Calculated properties

Crystal	Symmetry	Functional	Energy of formation [eV/atom]
Ag$_{5}$Sr	F$\bar{4}$3m	r2SCAN+SOC	-0.14
CrKO$_{2}$	Cmcm	DFT (PBEsol)	-1.81